Computed values

When Mg3Hg2O5 (I4/mmm) is calculated with HSE06 hybrid DFT, the near-Fermi-level density of states (DOS, window half-width ≈ 0.2 eV) is 0.043 states/eV per atom.

We ran BEEF-vdW on Mg2ScSn (P4/mmm) (P = 4 GPa) and found that its near-Fermi-level density of states (DOS, window half-width ≈ 0.2 eV) is 0.372 states/eV per atom and its mean Fermi velocity ⟨vF⟩ is 6.360 10⁵ m/s.

We ran r2SCAN meta-GGA on Hf4InC2As (P-6m2) and found that its near-Fermi-level density of states (DOS, window half-width ≈ 0.2 eV) is 0.371 states/eV per atom.

We ran r2SCAN meta-GGA on W5Nb4 (C2/m) and found that its near-Fermi-level density of states (DOS, window half-width ≈ 0.2 eV) is 0.533 states/eV per atom.

We ran DFT (PBEsol) on CoPtSe4 (P2/m) (+3% uniaxial strain along [010]) and found that its near-Fermi-level density of states (DOS, window half-width ≈ 0.2 eV) is 0.349 states/eV per atom.

We ran DFT (PBEsol) on TaNi2Si2 (I4/mmm) and found that its near-Fermi-level density of states (DOS, window half-width ≈ 0.2 eV) is 0.498 states/eV per atom, its VRH shear modulus G is 83.85 GPa, its modulus of elasticity (Hill average) is 223.0 GPa, its elastic stiffness constant C11 is 284.5 GPa, its elastic stiffness constant C12 is 186.0 GPa and its elastic stiffness constant C13 is 172.1 GPa.

When MgRh2Ga (Fm-3m) is calculated with HSEsol, the near-Fermi-level density of states (DOS, window half-width ≈ 0.2 eV) is 0.221 states/eV per atom and the mean Fermi velocity ⟨vF⟩ is 10.24 10⁵ m/s.

We ran r2SCAN meta-GGA on Mg2ZnIn (Cmmm) (remark: doubtful) and found that its near-Fermi-level density of states (DOS, window half-width ≈ 0.2 eV) is 0.307 states/eV per atom.

We ran DFT (PBEsol) on TaRh (Cmcm) and found that its near-Fermi-level density of states (DOS, window half-width ≈ 0.2 eV) is 0.732 states/eV per atom, its mean Fermi velocity ⟨vF⟩ is 3.826 10⁵ m/s, its Drude ħω_p (rms average over x, y and z) is 4.679 eV and its mean ρ0 × λ over crystal directions is 10.53 10⁻¹⁶ Ω m².

We ran HISS on ordered Mg0.5Zn1.5Ag (P6/mmm) and found that its near-Fermi-level density of states (DOS, window half-width ≈ 0.2 eV) is 0.239 states/eV per atom.

When Sr2ZrFeO6 (Fm-3m) is calculated with r2SCAN meta-GGA, the near-Fermi-level density of states (DOS, window half-width ≈ 0.2 eV) is 0.152 states/eV per atom, the spin polarisation in the vicinity of the Fermi level is 99.96 % and the maximum atom-resolved spin moment is 3.418 μB.

When TiVMo2O6 (R3) (+2.4% biaxial strain in the (0001) plane) is calculated with DFT-LDA (remark: doubtful), the near-Fermi-level density of states (DOS, window half-width ≈ 0.2 eV) is 0.728 states/eV per atom, the spin polarisation in the vicinity of the Fermi level is -8.53 % and the maximum atom-resolved spin moment is 1.056 μB.